DFT results

Compound & System & Theory & Remark & Result \\
\hline
a-HfO$_{2}$/a-SiO$_{2}$ stack & Hf atom (bonded to 4 O at 1.95 to 2.09 Å and 2 F at 2.11 to 2.24 Å; bonded to the added F; 0.6 Å into the amorphous HfO2 from the interface) at an O vacancy with added 2 F (charge 0; 0.8 Å into the amorphous HfO2 from the interface) in a stack & PBEsol ΔSCF on HSE06 geometries & atoms' shifts narrowly missed their lab check; one small model of the interface; includes a wider rearrangement of the stack; the frozen core made Hf's shifts 21% too large in test molecules & E$_{B}$ − ⟨E$_{B}$⟩ for Hf 4f (average taken inside the amorphous HfO$_{2}$ without the defect) 0.58 eV; ΔE$_{init}$(Hf 4f) relative to the mean binding energy inside defect-free a-HfO$_{2}$ 0.30 eV; core-hole screening part of the hafnium 4f XPS peak shift from the mean position inside the defect-free amorphous HfO$_{2}$ layer 0.28 eV \\
HfO2/SiO2 on Si(001) & Hf atom (bonded to 6 O at 1.95 to 2.34 Å; 2.5 Å from the defect's centre; 0.6 Å into the amorphous HfO2 from the SiO2/HfO2 interface nearest the channel's upper face) at an O vacancy (charge +2; 1.6 Å into the amorphous HfO2 from the SiO2/HfO2 interface nearest the channel's upper face) in a stack & HSE06 ΔSCF & atoms' shifts narrowly missed their lab check; one small model of the interface; includes a wider rearrangement of the stack; atoms move off their sites; the defect has rebonded away from its first site; without the defect, a final state kept from drawing electrons into an empty level; a final state kept from drawing electrons into an empty level; the frozen core made Hf's shifts 21% too large in test molecules & ΔBE (Hf 4f, same atom, with defect minus without) -0.20 eV \\